Relaxed structures from a DFT study of a Ge vacancy near the interface of SiO2 on Si0.75Ge0.25(110) strained to Si

They can include metastable forms and reference structures, such as a clean host or a free molecule. Learned potentials proposed many of the starting structures, and made any amorphous part.

A periodic cell (Ge47H12O146Si256, charge +1, net moment 1 μB), relaxed in HSE06:
461
Lattice="10.8886 11.5491 0 -10.8886 11.5491 0 -0.1192 0.8476 31.2664" pbc="T T T"
Si 1.524 4.093 0.558
Si -9.379 11.873 0.635
Si 1.509 15.644 0.562
Si -2.914 17.64 0.611
Si 2.871 6.042 0.681
Si -2.924 6.086 0.651
Si 1.469 7.901 0.672
Si -8.149 9.886 0.737
Si 2.726 9.883 0.738
Si 1.495 11.872 0.657
Si -2.949 13.724 0.676
Si 7.933 13.721 0.667
Si 2.862 17.588 0.693
Si 1.476 19.457 0.669
Si 6.714 8.043 0.832
Si -2.824 9.942 0.824
Si 8.066 9.95 0.796
Si -7.977 13.754 0.8
Si 2.899 13.753 0.8
Si -4.182 8.04 0.863
Si -4.253 11.78 0.887
Si 6.627 11.777 0.875
Si -4.195 15.699 0.851
Si 6.684 15.692 0.862
Si 0.005 0.31 2.511
Si -1.388 2.211 2.477
Si 0.022 4.13 2.463
Si -1.394 6.029 2.481
Si -0.003 11.859 2.536
Si -1.394 13.761 2.509
Si 0.014 15.68 2.473
Si -1.396 17.583 2.463
Ge 0.015 7.956 2.588
Si -1.35 9.93 2.635
Ge 0.016 19.509 2.58
Si -1.349 21.483 2.611
Si 4.034 6.053 2.72
Si -6.893 9.915 2.724
Si 3.987 9.91 2.72
Si 4.022 17.6 2.732
Ge -5.499 7.998 2.817
Ge 5.399 8.002 2.795
Si -5.533 11.805 2.817
Si 5.342 11.803 2.802
Si -6.827 13.737 2.809
Si 4.046 13.736 2.811
Ge -5.472 15.683 2.83
Ge 5.402 15.68 2.835
Si 1.286 4.171 4.495
Si -2.688 6.051 4.507
Si -9.654 11.828 4.548
Si -2.724 13.753 4.527
Si 8.159 13.752 4.477
Si 1.274 15.72 4.508
Si -2.685 17.606 4.499
Si 2.672 6.054 4.612
Si 1.3 7.948 4.628
Ge -2.703 9.91 4.621
Ge 8.186 9.915 4.598
Si -4.097 11.848 4.649
Si 1.227 11.828 4.569
Si 6.784 11.848 4.628
Si 2.66 17.604 4.62
Si 1.298 19.503 4.623
Si -4.065 7.95 4.691
Si 6.825 7.956 4.677
Ge -8.244 9.914 4.66
Ge 2.638 9.911 4.66
Ge -8.277 13.758 4.655
Ge 2.602 13.758 4.662
Si -4.024 15.692 4.683
Si 6.858 15.688 4.679
Si -0.041 0.253 6.514
Ge -1.425 2.177 6.488
Ge -0.022 4.16 6.499
Si -1.394 6.098 6.475
Si 4.085 6.051 6.514
Si -0.046 11.802 6.539
Ge -0.029 15.71 6.52
Si 4.073 17.6 6.518
Si -1.394 17.653 6.473
Si -5.461 7.98 6.586
Si -0.027 7.985 6.565
Si 5.429 7.984 6.575
Si -6.8 9.912 6.583
Si -1.378 9.894 6.602
Si 4.078 9.912 6.582
Si -5.423 11.82 6.587
Si 5.455 11.817 6.568
Ge -1.43 13.727 6.567
Ge -6.811 13.766 6.6
Ge 4.072 13.767 6.602
Si -5.415 15.701 6.571
Si 5.464 15.705 6.567
Si -0.026 19.543 6.561
Si -1.38 21.448 6.582
Ge -2.776 6.076 8.426
Ge -2.775 17.627 8.427
Si 1.335 4.118 8.484
Ge 2.72 6.059 8.484
Si -4.153 8.018 8.54
Si 1.339 8.008 8.488
Si 6.734 8.024 8.532
Si -8.142 9.891 8.518
Si -2.749 9.906 8.516
Si 2.728 9.891 8.518
Si 8.137 9.909 8.495
Ge -9.543 11.827 8.474
Si -4.092 11.831 8.52
Ge 1.334 11.837 8.498
Si 6.784 11.826 8.495
Si 8.116 13.75 8.471
Si -8.187 13.782 8.538
Si 2.698 13.783 8.544
Si -4.112 15.658 8.51
Si 1.323 15.661 8.505
Si 6.766 15.663 8.501
Ge 2.706 17.608 8.488
Si 1.342 19.563 8.484
Si -2.759 13.75 8.593
Si -1.406 2.199 10.389
Si -0.024 4.1 10.401
Ge -1.35 6.08 10.396
Si 4.084 6.094 10.445
Si 0.015 8.034 10.435
Si -1.375 9.92 10.427
Ge 5.395 11.826 10.449
Si 10.841 11.829 10.429
Si -0.02 15.635 10.444
Ge -1.341 17.619 10.392
Si 4.058 17.642 10.448
Si 0.015 19.582 10.429
Si -1.382 21.458 10.406
Si -5.472 7.995 10.495
Si 5.412 8.01 10.489
Si -6.845 9.884 10.49
Si 4.008 9.887 10.491
Ge -5.469 11.843 10.474
Si -0.047 11.845 10.472
Si -6.884 13.763 10.476
Si 4.003 13.764 10.476
Ge -5.464 15.674 10.471
Ge 5.407 15.687 10.466
Si -1.418 13.752 10.588
Si 1.291 4.114 12.346
Ge 2.659 6.07 12.348
Si 8.129 13.755 12.312
Ge -2.757 6.073 12.381
Si -4.138 8.02 12.434
Si 1.298 8.04 12.415
Si 6.753 8.002 12.424
Si -8.195 9.915 12.416
Ge -2.723 9.926 12.397
Si 2.671 9.934 12.443
Ge 8.162 9.914 12.382
Si -9.567 11.81 12.351
Si 6.776 11.848 12.396
Si -4.098 11.871 12.448
Si 1.296 11.854 12.403
Si -8.249 13.747 12.38
Si 2.673 13.748 12.406
Si 1.287 15.636 12.391
Si -4.089 15.651 12.428
Si 6.785 15.659 12.409
Ge -2.745 17.616 12.376
Ge 2.65 17.614 12.375
Si 1.301 19.581 12.403
Si -2.728 13.767 12.643
Ge -1.382 2.228 14.248
Si -0.013 4.17 14.292
Si -1.372 6.089 14.309
Ge 4.077 6.097 14.347
Si -5.517 11.84 14.302
Si 5.426 11.833 14.316
Si -6.886 13.721 14.285
Si 4.07 13.731 14.296
Si -5.514 15.61 14.27
Si 5.431 15.634 14.321
Si -1.328 17.623 14.279
Ge 4.129 17.642 14.31
Ge 0.005 23.344 14.347
Si -0.037 8 14.355
Si 5.439 8.036 14.375
Si -5.455 8.07 14.383
Si -6.884 9.923 14.392
Si -1.403 9.899 14.385
Si 4.045 9.924 14.371
Ge -0.032 11.853 14.423
Si 0.004 15.694 14.371
Si -0.022 19.553 14.35
Si -1.41 21.423 14.374
Ge -1.468 13.839 14.911
Si 1.436 4.104 16.143
Si 1.558 15.708 16.125
Ge -2.784 17.573 16.148
Ge -2.835 6.093 16.188
Si -2.835 9.997 16.237
Si -4.21 11.892 16.217
Si -4.243 15.68 16.193
Si 2.703 6.036 16.271
Si 2.74 9.909 16.345
Si 8.074 9.895 16.259
Si 1.425 11.841 16.305
Si 6.747 11.819 16.251
Si -9.546 11.86 16.334
Si -8.129 13.731 16.259
Si 2.814 13.736 16.257
Ge 8.192 13.749 16.27
Si 6.732 15.657 16.259
Si 2.791 17.644 16.251
Ge 1.298 7.987 16.355
Si 6.668 7.999 16.381
Si -4.22 8.077 16.389
Si -8.184 9.944 16.378
Ge 1.313 19.537 16.354
Si -1.142 13.942 17.751
Si -1.395 5.953 18.035
Si 0.261 15.812 17.998
Si -1.348 17.512 18.003
Si 0.167 4.217 18.055
Si -1.495 9.996 18.128
Si -0.035 11.823 18.137
Si -1.227 2.338 18.176
Si 4.039 5.966 18.183
Si -0.259 7.992 18.212
Si -5.431 11.822 18.21
Si 5.45 11.794 18.212
Si -6.804 13.723 18.218
Si 4.131 13.738 18.213
Si -5.43 15.604 18.218
Si 5.45 15.669 18.232
Si 4.048 17.554 18.208
Si -0.226 19.543 18.227
Si -1.485 21.532 18.164
Si -0.04 23.373 18.259
Si 5.259 7.945 18.358
Si -5.595 7.964 18.383
Si -6.891 9.988 18.377
Si 3.971 9.988 18.362
O -2.369 14.362 18.781
O -2.279 17.051 19.285
O -2.284 5.509 19.352
H 3.197 13.727 19.377
H -7.718 13.751 19.395
O 8.631 14.31 19.385
O 1.01 4.39 19.471
O -2.336 10.149 19.535
O -4.451 11.731 19.521
O 6.432 11.716 19.525
O 1.027 15.868 19.468
O 3.076 17.524 19.53
O 3.187 5.852 19.576
O 8.532 10.112 19.556
O -10.042 11.58 19.621
O 0.774 11.698 19.569
O -4.472 15.632 19.56
O 6.394 15.667 19.585
O 3.026 10.321 19.679
Si -2.864 15.608 19.73
O -4.778 7.691 19.801
O 6.076 7.676 19.772
O -7.748 10.327 19.75
Si -2.92 4.136 19.936
Si 1.91 5.348 20.421
Si -3.446 10.872 20.449
Si 1.899 16.872 20.411
Si 0.256 7.961 20.484
Si 1.685 10.73 20.512
Si 7.422 10.852 20.461
Si 0.278 19.465 20.506
Si -9.118 10.649 20.573
O 1.097 6.642 20.929
O 0.965 9.348 20.919
O 1.117 20.774 20.944
O 0.987 18.078 20.973
H -1.049 7.906 21.165
O -2.366 15.423 21.245
H -1.036 19.537 21.165
Si -4.751 8.199 21.334
Si 6.087 8.18 21.304
O -4.204 9.719 21.285
O 6.643 9.697 21.278
O -2.619 4.133 21.492
O -2.795 11.911 21.495
O 8.071 11.887 21.513
O 2.391 4.519 21.704
O 2.504 16.067 21.656
O 1.908 11.509 21.892
O -6.227 8.231 22.009
O 4.607 8.219 21.971
O -8.969 11.428 21.964
O -3.943 18.726 22.249
O -3.872 7.222 22.295
O -7.885 13.637 22.548
O -6.022 15.475 22.474
O 3.052 13.66 22.571
O 4.944 15.496 22.568
Si -7.608 15.215 22.719
Si 3.346 15.236 22.731
Si -2.136 16.065 22.718
O -1.736 17.643 22.783
O -4.351 13.509 22.948
Si -2.175 4.58 22.957
O -1.704 6.135 23.032
Si 7.683 12.346 23.016
Si -3.215 12.372 22.988
O 6.584 13.52 23.029
Si 2.042 12.534 23.131
Si -8.851 12.502 23.163
O -0.947 15.257 23.43
Si -2.78 18.735 23.394
O -0.946 3.682 23.46
Si -2.773 7.262 23.505
Si -4.85 14.947 23.467
O -3.561 15.916 23.485
Si -6.415 8.338 23.616
Si 4.437 8.324 23.581
O 0.662 13.219 23.621
Si 6.069 14.932 23.603
O -2.469 20.329 23.601
O 0.663 1.642 23.658
O -2.444 8.851 23.678
O -3.538 4.348 23.817
O -3.867 11.134 23.754
O 7.026 11.092 23.753
O 9 12.793 23.804
O -1.915 12.851 23.783
O -7.638 9.302 23.983
O 3.226 9.297 23.957
Si -0.711 2.26 24.2
O 4.072 6.86 24.186
O 5.835 8.857 24.213
Si -0.709 13.838 24.173
O 4.114 18.421 24.216
O 2.931 4.02 24.265
O -5.031 8.894 24.259
O 2.931 15.608 24.259
Si 7.247 9.635 24.368
Si -3.635 9.702 24.417
O 2.659 11.774 24.421
O -8.211 11.777 24.463
O 0.802 10.046 24.826
O 0.818 21.589 24.831
H 0.391 9.184 24.877
H 0.416 20.722 24.852
Si -8.478 10.263 24.977
Si 2.396 10.266 24.953
O 5.323 14.802 25.041
O -5.506 14.886 24.955
O -2.985 18.28 24.953
O -3.05 6.835 25.062
Si -6.955 15.35 25.527
Si 3.884 15.345 25.553
Si 3.6 6.696 25.732
Si 3.611 18.244 25.75
O -0.789 2.521 25.801
O -0.77 14.071 25.781
O 2.001 6.949 25.87
O 7.62 9.851 25.924
O 2.009 18.499 25.862
O -3.271 9.947 25.967
O -0.595 7.151 26.144
O -0.588 18.67 26.13
O 4.018 5.234 26.278
Si -2.072 6.47 26.305
O -1.815 16.395 26.347
O 4.007 16.778 26.299
Si -2.064 17.983 26.255
O -1.813 4.877 26.357
H 6.726 12.207 26.388
O -7.992 10.021 26.507
O 2.903 10.034 26.479
H -4.227 12.262 26.487
O -7.536 14.224 26.515
O 3.239 14.239 26.517
O -6.513 7.833 26.587
O 4.375 7.841 26.55
Si 6.817 10.854 26.934
Si 0.813 18.575 26.944
Si -1.419 3.436 26.976
Si 0.808 7.04 26.952
Si -4.104 10.897 26.998
Si -1.409 14.964 26.971
O -5.55 10.25 27.198
O 5.354 10.25 27.159
Si -6.796 9.262 27.29
Si 4.101 9.271 27.256
O -2.784 18.563 27.58
O -2.748 7.038 27.653
O -2.73 14.331 27.671
O 8.143 14.356 27.667
O -9.457 12.862 27.798
O 1.396 12.856 27.833
O 0.877 5.782 27.929
O 1.01 8.324 27.897
Si -8.184 13.842 27.934
O 0.894 17.316 27.92
O 1.009 19.857 27.891
Si 2.665 13.838 27.959
O -0.379 3.584 28.208
O -0.378 15.128 28.208
O -3.384 10.899 28.441
O 7.536 10.892 28.377
O -0.999 12.034 28.587
O 9.918 12.04 28.558
O 2.213 3.651 28.671
O -1.192 9.44 28.747
O 2.197 15.187 28.727
O -1.178 20.994 28.737
Si 0.822 4.459 28.824
O -7.018 8.878 28.849
O 3.882 8.884 28.816
O 3.774 13.06 28.843
Si 0.812 16.01 28.838
O -7.105 13.061 28.854
O -3.474 16.503 28.941
O -3.485 4.964 28.961
Si -3.453 6.56 29.018
Si -10.297 12.129 28.964
Si 0.56 12.125 28.999
Si -3.4 14.908 29.03
Si 7.471 14.918 29.029
Si -3.458 18.101 28.971
O -4.961 7.145 29.105
Si 0.37 9.19 29.082
Si -1.944 10.825 29.115
Si 8.961 10.837 29.082
O -4.922 14.403 29.129
O 5.947 14.417 29.121
O -4.967 18.682 29.074
Si 0.384 20.743 29.068
O 1.152 22.167 29.128
O 1.129 10.618 29.163
Si 4.775 7.991 29.835
Si -6.117 7.988 29.865
Si -6.068 13.634 29.947
Si 4.811 13.632 29.939
O -2.571 6.998 30.317
O 8.321 14.478 30.348
O -2.574 18.551 30.27
O 0.591 4.83 30.381
O -10.176 12.877 30.397
O 0.678 12.877 30.429
O -2.552 14.484 30.358
O 0.565 16.401 30.388
O 0.499 8.514 30.54
O 0.511 20.081 30.533
O 3.782 7.003 30.653
O -2.049 10.915 30.718
O 8.826 10.945 30.682
O 3.785 18.537 30.673
O 5.525 8.999 30.848
O -5.371 12.476 30.83
O 5.52 12.473 30.809
O -5.374 8.998 30.881
H -7.313 10.751 30.873
H 3.561 10.755 30.873
O -6.891 14.616 30.932
O 3.989 14.601 30.938
H -5.298 16.573 31.01
H 5.586 16.577 31.016

A periodic cell (Ge47H12O146Si256), relaxed in HSE06:
461
Lattice="10.8886 11.5491 0 -10.8886 11.5491 0 -0.1192 0.8476 31.2664" pbc="T T T"
Si 1.524 4.096 0.555
Si -2.923 6.089 0.649
Si -9.379 11.873 0.637
Si 1.509 15.642 0.564
Si -2.913 17.64 0.611
Si 2.873 6.044 0.682
Si 1.469 7.902 0.676
Si -8.148 9.887 0.743
Si 2.727 9.884 0.741
Si 1.496 11.872 0.661
Si -2.949 13.725 0.681
Si 7.936 13.722 0.669
Si 2.862 17.589 0.696
Si 1.477 19.457 0.674
Si 6.715 8.042 0.833
Si -2.826 9.945 0.827
Si 8.069 9.949 0.797
Si -7.977 13.756 0.8
Si 2.901 13.753 0.803
Si -4.183 8.042 0.862
Si -4.255 11.782 0.892
Si 6.63 11.777 0.876
Si -4.194 15.7 0.857
Si 6.686 15.694 0.862
Si 0.006 0.311 2.513
Si -1.387 2.213 2.478
Si 0.022 4.133 2.462
Si -1.395 6.032 2.48
Si -0.002 11.861 2.538
Si -1.395 13.762 2.516
Si 0.016 15.679 2.475
Si -1.397 17.582 2.466
Ge 0.016 7.958 2.592
Si -1.351 9.932 2.638
Ge 0.016 19.509 2.584
Si -1.348 21.483 2.612
Si 4.034 6.053 2.723
Si -6.893 9.917 2.731
Si 3.989 9.91 2.723
Si 4.023 17.601 2.733
Ge -5.497 8 2.817
Ge 5.401 8.001 2.796
Si -5.533 11.808 2.824
Si 5.345 11.803 2.803
Si -6.829 13.74 2.811
Si 4.05 13.737 2.812
Ge -5.47 15.684 2.838
Ge 5.405 15.682 2.836
Si 1.285 4.173 4.496
Si -2.687 6.055 4.509
Si -2.723 13.754 4.538
Si 8.161 13.753 4.479
Si 1.276 15.719 4.51
Si -2.683 17.604 4.505
Si 2.673 6.055 4.617
Si 1.3 7.95 4.633
Ge -2.702 9.913 4.627
Ge 8.188 9.914 4.6
Si -9.654 11.829 4.551
Si 1.229 11.829 4.571
Si 6.787 11.847 4.629
Si 2.662 17.605 4.623
Si 1.298 19.503 4.629
Si -4.065 7.954 4.693
Si 6.826 7.954 4.68
Ge -8.243 9.915 4.667
Ge 2.641 9.912 4.664
Si -4.099 11.85 4.659
Ge -8.277 13.76 4.658
Ge 2.606 13.759 4.663
Si -4.025 15.692 4.695
Si 6.861 15.69 4.68
Si -0.041 0.252 6.516
Ge -1.424 2.178 6.49
Ge -0.023 4.163 6.501
Si 4.083 6.049 6.522
Si -1.393 6.103 6.477
Si -0.041 11.805 6.543
Ge -0.024 15.708 6.523
Si -1.393 17.649 6.481
Si 4.075 17.603 6.522
Si -5.46 7.985 6.589
Si -0.025 7.989 6.572
Si 5.43 7.98 6.579
Si -6.802 9.916 6.593
Si -1.376 9.899 6.609
Si 4.08 9.91 6.586
Si -5.423 11.824 6.601
Si 5.458 11.815 6.569
Ge -1.43 13.728 6.581
Ge -6.814 13.768 6.606
Ge 4.077 13.767 6.603
Si -5.413 15.701 6.588
Si 5.467 15.707 6.568
Si -0.025 19.54 6.568
Si -1.378 21.445 6.584
Ge -2.776 6.085 8.428
Ge -2.77 17.618 8.44
Si 1.33 4.122 8.488
Ge 2.721 6.059 8.496
Si -4.149 8.03 8.541
Si 1.34 8.009 8.497
Si 6.737 8.012 8.534
Si -8.144 9.893 8.529
Si -2.745 9.918 8.526
Si 2.733 9.889 8.523
Si 8.136 9.9 8.495
Ge -9.548 11.827 8.478
Si -4.097 11.837 8.542
Ge 1.34 11.837 8.502
Si 6.79 11.821 8.494
Si -8.193 13.783 8.542
Si 2.706 13.783 8.545
Si 8.115 13.75 8.471
Si -4.117 15.655 8.536
Si 1.329 15.661 8.507
Si 6.771 15.668 8.5
Ge 2.711 17.61 8.494
Si 1.341 19.562 8.494
Si -2.755 13.752 8.616
Si -1.41 2.2 10.389
Si -0.037 4.108 10.4
Ge -1.355 6.092 10.399
Si 0.015 8.044 10.447
Si -1.373 9.931 10.439
Ge 5.404 11.819 10.448
Si 10.826 11.822 10.427
Si -0.008 15.634 10.447
Ge -1.341 17.61 10.412
Si 4.074 17.655 10.447
Si 0.014 19.576 10.442
Si -1.389 21.447 10.409
Si 4.076 6.088 10.463
Si -5.464 8.012 10.498
Si 5.421 7.992 10.493
Si -6.852 9.89 10.505
Si 4.025 9.872 10.49
Si -0.035 11.848 10.478
Ge -5.473 11.851 10.504
Si -6.899 13.765 10.484
Si 4.023 13.763 10.47
Ge -5.467 15.668 10.506
Ge 5.416 15.694 10.466
Si -1.41 13.753 10.614
Si 1.271 4.129 12.345
Si -9.591 11.803 12.348
Si 8.125 13.755 12.313
Ge -2.76 6.09 12.387
Ge 2.656 6.074 12.377
Si -4.133 8.044 12.439
Si 1.291 8.047 12.431
Si 6.753 7.976 12.434
Si -8.204 9.919 12.436
Si 2.698 9.917 12.443
Ge 8.156 9.895 12.386
Ge -2.722 9.955 12.412
Si 1.344 11.841 12.385
Si 6.782 11.839 12.398
Si -8.294 13.748 12.367
Si 2.702 13.747 12.399
Si 1.333 15.646 12.371
Si 6.791 15.668 12.41
Ge -2.751 17.584 12.395
Ge 2.676 17.63 12.375
Si 1.292 19.575 12.424
Si -4.106 11.895 12.484
Si -4.107 15.624 12.477
Si -2.701 13.77 12.688
Ge -1.388 2.231 14.248
Si -0.03 4.183 14.294
Si -1.378 6.113 14.317
Si 5.431 11.821 14.316
Si -5.531 11.887 14.346
Si -6.936 13.73 14.257
Si 4.091 13.731 14.294
Si -5.524 15.576 14.34
Si 5.438 15.647 14.321
Si 0.069 15.704 14.342
Si -1.355 17.563 14.317
Ge 4.149 17.665 14.319
Ge -0.018 23.332 14.345
Ge 4.084 6.056 14.363
Si -0.059 8.035 14.374
Si 5.442 7.997 14.389
Si -5.45 8.105 14.388
Si 4.067 9.899 14.379
Si -6.879 9.955 14.406
Si -1.415 9.957 14.411
Ge 0.041 11.843 14.398
Si -0.054 19.513 14.366
Si -1.42 21.399 14.381
Ge -1.318 13.828 14.89
Si 1.425 4.109 16.137
Si 1.586 15.714 16.122
Ge -2.85 6.174 16.191
Si -2.879 10.259 16.24
Si 6.756 11.784 16.247
Si -4.226 12.331 16.248
Si -4.229 15.117 16.236
Ge -2.857 17.279 16.159
Si 2.699 6.035 16.284
Si 8.053 9.818 16.255
Si 1.46 11.828 16.303
Si -9.564 11.861 16.324
Si -8.15 13.729 16.257
Si 2.832 13.735 16.251
Ge 8.177 13.751 16.264
Si 6.74 15.697 16.256
Si 2.804 17.654 16.256
Si 6.701 7.85 16.377
Ge 1.295 7.989 16.362
Si -4.197 8.226 16.383
Si -8.204 9.944 16.377
Si 2.76 9.895 16.353
Ge 1.304 19.528 16.352
Si -1.084 13.938 17.716
Si 0.15 4.226 18.04
Si -1.404 5.976 18.029
Si 0.294 15.805 18.001
Si -1.367 17.45 17.977
Si -1.508 10.062 18.108
Si 0.005 11.839 18.139
Si -1.495 21.512 18.15
Si -1.237 2.341 18.165
Si 4.053 5.929 18.186
Si -0.293 8.031 18.194
Si 5.457 11.782 18.205
Si -5.478 11.878 18.202
Si 4.151 13.736 18.203
Si -5.464 15.551 18.205
Si 5.452 15.681 18.226
Si 4.071 17.579 18.204
Si -0.264 19.504 18.197
Si -0.061 23.368 18.241
Si 5.272 7.905 18.344
Si -6.908 13.729 18.278
Si -5.585 8.003 18.363
Si -6.893 10.012 18.358
Si 4 9.961 18.361
O -2.338 14.34 18.739
O -2.287 5.517 19.349
O -2.266 17.016 19.295
H -7.88 13.734 19.407
H 3.219 13.726 19.368
O 8.625 14.315 19.38
O 0.99 4.393 19.46
O -2.342 10.194 19.525
O -4.486 11.749 19.511
O 6.44 11.71 19.523
O -4.468 15.574 19.534
O 1.089 15.872 19.456
O 3.115 17.563 19.542
O 3.187 5.836 19.579
O 8.534 10.096 19.552
O -10.06 11.586 19.606
O 0.83 11.702 19.564
O 6.392 15.677 19.585
O -7.749 10.348 19.738
O 3.061 10.289 19.69
Si -2.862 15.565 19.702
O -4.769 7.718 19.785
O 6.081 7.652 19.771
Si -2.921 4.143 19.927
Si 1.896 5.351 20.404
Si -3.468 10.902 20.43
Si 1.931 16.892 20.402
Si 0.242 7.98 20.464
Si -9.13 10.65 20.545
Si 1.718 10.719 20.508
Si 7.425 10.838 20.454
Si 0.263 19.452 20.474
O 1.078 6.652 20.893
O 0.973 9.351 20.916
O 1.103 20.77 20.891
O 0.995 18.082 20.959
H -1.052 7.929 21.168
O -2.373 15.376 21.228
H -1.036 19.526 21.16
Si -4.743 8.217 21.318
Si 6.085 8.167 21.295
O -4.204 9.739 21.278
O 6.645 9.684 21.274
O -2.62 4.135 21.486
O -2.82 11.937 21.486
O 8.074 11.871 21.512
O 2.355 4.527 21.705
O 2.526 16.096 21.66
O 1.936 11.494 21.896
O -6.217 8.234 22.003
O 4.607 8.218 21.967
O -8.992 11.414 21.951
O -3.862 7.237 22.279
O -3.955 18.714 22.253
O -7.91 13.636 22.53
O -6.049 15.475 22.465
O 3.034 13.672 22.565
O 4.95 15.488 22.57
Si -7.636 15.215 22.705
Si 3.348 15.243 22.729
Si -2.148 16.044 22.687
O -1.745 17.623 22.757
Si -2.174 4.576 22.95
O -1.705 6.132 23.031
Si 7.682 12.333 23.011
Si -3.236 12.377 22.983
O -4.383 13.503 22.959
O 6.579 13.504 23.028
Si -8.865 12.492 23.145
Si 2.039 12.533 23.124
O -0.961 15.248 23.422
Si -2.779 18.716 23.38
O -0.945 3.678 23.454
Si -2.771 7.266 23.495
Si -4.872 14.952 23.453
O -3.575 15.912 23.457
Si -6.407 8.335 23.609
Si 4.44 8.324 23.575
O 0.646 13.2 23.608
Si 6.073 14.92 23.602
O -2.465 20.311 23.592
O 0.653 1.628 23.656
O -2.437 8.852 23.68
O -3.875 11.13 23.749
O -3.533 4.334 23.816
O 7.031 11.078 23.752
O 8.991 12.792 23.806
O -1.937 12.852 23.785
O -7.633 9.295 23.977
O 3.238 9.309 23.957
Si -0.717 2.257 24.195
O 4.06 6.864 24.181
O 5.838 8.845 24.216
Si -0.721 13.83 24.163
O 4.12 18.418 24.211
O 2.91 4.011 24.257
O -5.026 8.889 24.261
O 2.938 15.61 24.261
Si 7.254 9.618 24.36
Si -3.632 9.702 24.413
O -8.215 11.771 24.445
O 2.658 11.787 24.425
H 0.419 9.172 24.809
O 0.811 10.043 24.827
H 0.431 20.703 24.823
O 0.822 21.575 24.831
Si 2.404 10.275 24.95
O -5.519 14.906 24.947
O -2.974 18.264 24.943
Si -8.474 10.259 24.967
O 5.329 14.794 25.042
O -3.056 6.834 25.052
Si -6.973 15.353 25.517
Si 3.891 15.343 25.551
Si 3.585 6.701 25.724
Si 3.618 18.242 25.745
O -0.792 2.522 25.797
O -0.771 14.065 25.774
O 1.987 6.965 25.858
O 7.632 9.835 25.918
O 2.015 18.493 25.861
O -3.268 9.952 25.963
O -0.605 7.151 26.145
O -0.583 18.664 26.13
Si -2.06 17.975 26.25
O 3.988 5.236 26.271
Si -2.082 6.47 26.298
O -1.81 16.388 26.35
O 4.018 16.777 26.297
O -1.822 4.877 26.354
H 6.741 12.193 26.376
O 4.364 7.838 26.549
O -7.984 10.025 26.498
O 2.909 10.045 26.478
H -4.233 12.264 26.481
O -7.54 14.223 26.509
O 3.244 14.24 26.518
O -6.511 7.833 26.584
Si 0.799 7.047 26.947
Si 6.829 10.84 26.923
Si 0.818 18.571 26.942
Si -1.422 3.438 26.972
Si -4.102 10.9 26.993
Si -1.404 14.956 26.967
O 5.364 10.24 27.149
O -5.545 10.247 27.2
Si -6.793 9.262 27.285
Si 4.103 9.272 27.251
O -2.76 7.038 27.646
O -2.783 18.557 27.574
O -2.725 14.327 27.674
O 8.145 14.354 27.668
O -9.456 12.862 27.798
O 1.402 12.854 27.833
O 0.883 5.784 27.92
O 1.003 8.326 27.897
Si -8.183 13.843 27.931
O 0.898 17.312 27.92
O 1.015 19.852 27.89
Si 2.67 13.837 27.959
O -0.379 3.59 28.202
O -0.37 15.121 28.203
O -3.381 10.909 28.436
O 7.542 10.881 28.369
O -0.995 12.038 28.588
O 9.921 12.036 28.557
O 2.213 3.652 28.667
O 2.202 15.184 28.729
O -1.171 20.99 28.737
Si 0.824 4.464 28.818
O -7.018 8.878 28.845
O 3.887 8.889 28.813
O -1.195 9.444 28.753
O 3.78 13.058 28.842
Si 0.816 16.005 28.838
O -7.103 13.064 28.851
O -3.474 16.501 28.939
O -3.483 4.963 28.96
Si -3.457 6.56 29.015
Si -10.294 12.127 28.964
Si 0.565 12.126 29
Si -3.396 14.906 29.032
Si 7.473 14.917 29.03
Si -3.456 18.099 28.968
O -4.966 7.141 29.105
Si 0.368 9.192 29.085
Si -1.944 10.831 29.116
Si 8.965 10.831 29.08
O -4.918 14.401 29.13
O 5.95 14.417 29.122
O -4.966 18.682 29.071
Si 0.391 20.74 29.067
O 1.158 22.165 29.123
O 1.13 10.617 29.165
Si 4.777 7.993 29.833
Si -6.12 7.989 29.864
Si -6.067 13.635 29.948
Si 4.814 13.631 29.94
O -2.574 7.001 30.312
O 8.324 14.479 30.349
O -2.574 18.549 30.267
O 0.594 4.836 30.374
O -10.174 12.873 30.397
O 0.683 12.878 30.43
O -2.55 14.486 30.361
O 0.566 16.397 30.387
O 0.499 8.516 30.543
O 0.517 20.081 30.533
O 3.783 7.008 30.652
O -2.054 10.925 30.718
O 8.826 10.941 30.679
O 3.781 18.541 30.672
O 5.53 9 30.845
O -5.374 12.478 30.834
O 5.525 12.472 30.809
O -5.373 8.999 30.877
H -7.314 10.75 30.878
H 3.56 10.755 30.874
O -6.893 14.619 30.929
O 3.99 14.599 30.938
H -5.298 16.574 31.016
H 5.588 16.577 31.016
